Computed values

r²SCAN predicts that Ba2SmCu3O6 (P4/mmm) has a modulus of elasticity in shear of 46.9 GPa, an elastic modulus of 122 GPa, a Poisson's ratio ν of 0.31, a crystal density of 6.62 g/cc, a bulk modulus of 97.8 GPa and a universal anisotropy of 1.4.